Computed values

Q: What does r2SCAN+rVV10 give for CdCN₂ (space group R-3m)?
A: The shear modulus μ is 21.1 GPa and the Young's modulus is 59.1 GPa.

Task: estimate the r2SCAN+rVV10 result for SbOF (space group P2₁).
Answer: shear modulus μ 17.2 GPa and Young's modulus 41.7 GPa

Task: estimate the DFT (r2SCAN) result for stishovite (SiO2) (space group P42/mnm).
Answer: shear modulus μ 226 GPa and Young's modulus 546 GPa
Experimentally, SiO2 (P42/mnm) has a shear modulus of 220 GPa (stishovite, 298 K, Voigt-Reuss-Hill average) and a Young's modulus of 536.16 GPa (stishovite, 298 K, isotropic aggregate average from single-crystal elastic constants).

Task: estimate the DFT (r2SCAN) result for L10 FePt (space group P4/mmm).
Answer: shear modulus μ 89 GPa and Young's modulus 234 GPa